First-principles data

transition-state theory on HSE06-D3(BJ)//r2SCAN+rVV10 run on Si(100)-2×1 with the dangling bond of every dimer atom saturated by one Cl, etch step (*Si)2(*SiCl)SiCl + H2O(g) → (*Si)2SiCl(OH) + *SiHCl (H2O breaking the Si-Si dimer bond), simulation cell of 1.18 nm² (remark: r2SCAN+rVV10 missed its lab check on barriers) finished: decadic logarithm of the barrier-crossing frequency per vacant site in s⁻¹ from the gas at 1 Torr and 25 °C = -18.2, decadic logarithm of the barrier-crossing frequency per vacant site in s⁻¹ from the gas at 1 Torr and 250 °C = -9.5, decadic logarithm of the barrier-crossing frequency per vacant site in s⁻¹ from the gas at 1 Torr and 600 °C = -4.7